Simulation summary

Task: estimate the LAK + Landauer transport result for interstitial-site C at the 64° asymmetric boundary joining (8 -9 1 12) and (3 2 -5 -18) grain surfaces in Ru (hcp) (site ranked 101 of 106 from the most stable by a learned potential, 0.8 solute atoms per nm²) (remark: the same calculation in r2SCAN missed its lab check on pure metals' clean boundaries).
Answer: RA_doped − RA_clean 0.062 fΩ m², specific resistance 0.760 fΩ m², electron reflection coefficient R (mean), (8 -9 1 12) side incidence 55.9 %, electron reflection coefficient R (mean), (3 2 -5 -18) side incidence 57.8 % and Landauer conductance per unit cross-sectional area 0.7476 ×10¹⁵ S/m²

Task: estimate the LAK + Landauer transport result for Cl at the Σ9 (111)/(-1-15)[1-10] asymmetric tilt grain boundary in fcc Cu (substituting for Cu, 3.01 solute atoms per nm²) (remark: the same calculation in r2SCAN missed its lab check on pure metals' clean boundaries; a lower structure may exist; the solute changed the boundary's structure; may not be converged).
Answer: RA_doped − RA_clean 0.335 fΩ m², specific resistance 0.481 fΩ m², electron reflection coefficient R (mean), (111) side incidence 34.7 %, electron reflection coefficient R (mean), (-1-15) side incidence 35.4 % and Landauer conductance per unit cross-sectional area 0.7281 ×10¹⁵ S/m²

Task: estimate the r2SCAN + Landauer transport result for Ta at the Σ9 (114)[1-10] symmetric tilt grain boundary in bcc Mo (substituting for Mo, 2.37 solute atoms per nm²) (remark: this method missed its lab check on pure metals' clean boundaries; may not be converged).
Answer: RA_doped − RA_clean -0.046 fΩ m², specific resistance 0.845 fΩ m², mean electron reflection probability 50.9 % and Landauer conductance per unit cross-sectional area 0.6029 ×10¹⁵ S/m²

Q: What does LAK + Landauer transport give for fcc Ir Σ5 (210)[001] symmetric tilt grain boundary with F segregant (substituting for Ir, 6.05 solute atoms per nm²) (remark: the same calculation in r2SCAN missed its lab check on pure metals' clean boundaries; the solute changed the boundary's structure)?
A: The RA_doped − RA_clean is 0.361 fΩ m², the specific resistance is 0.849 fΩ m², the mean electron reflection probability is 63.2 % and the Landauer conductance per unit cross-sectional area is 0.7444 ×10¹⁵ S/m².

Q: What does LAK + Landauer transport give for the interstitially O-doped (2 -3 5)/(-1 0 -1) asymmetric GB (104°) in the MnP-type phase of NiSi (site ranked 19 of 156 from the most stable by a learned potential, 0.79 solute atoms per nm²) (remark: the same calculation in r2SCAN missed its lab check on pure metals' clean boundaries; may depend on the cell's size; may not be converged)?
A: The RA_doped − RA_clean is 0.11 fΩ m², the specific resistance is 2.12 fΩ m², the electron reflection coefficient R (mean), (2 -3 5) side incidence is 54.2 %, the electron reflection coefficient R (mean), (-1 0 -1) side incidence is 57.4 % and the Landauer conductance per unit cross-sectional area is 0.2630 ×10¹⁵ S/m².

Task: estimate the PBEsol + Landauer transport result for F at the Σ = 9 (221)[1-10] symmetric tilt grain boundary in fcc Rh (substituting for Rh, 4.62 solute atoms per nm²) (remark: the same calculation in r2SCAN missed its lab check on pure metals' clean boundaries; the solute changed the boundary's structure; may not be converged).
Answer: RA_doped − RA_clean 0.168 fΩ m², specific resistance 0.575 fΩ m², mean electron reflection probability 56.3 % and Landauer conductance per unit cross-sectional area 0.9792 ×10¹⁵ S/m²

Q: What does r2SCAN + Landauer transport give for Al-site W in the Σ5 (310)/[001] symmetric tilt GB of RuAl with the CsCl structure (1.18 solute atoms per nm²) (remark: this method missed its lab check on pure metals' clean boundaries; the solute hardly binds there; the solute's site lies off the boundary plane; may not be converged)?
A: The RA_doped − RA_clean is 0.030 fΩ m², the specific resistance is 2.43 fΩ m², the mean electron reflection probability is 76.0 % and the Landauer conductance per unit cross-sectional area is 0.3133 ×10¹⁵ S/m².

Task: estimate the LAK + Landauer transport result for interstitial N at the Σ5 (310)[001] symmetric tilt grain boundary in L12 Al3Sc (0.95 solute atoms per nm²) (remark: the same calculation in r2SCAN missed its lab check on pure metals' clean boundaries; may not be converged).
Answer: RA_doped − RA_clean 0.1 fΩ m², specific resistance 1.91 fΩ m², mean electron reflection probability 52.5 % and Landauer conductance per unit cross-sectional area 0.2744 ×10¹⁵ S/m²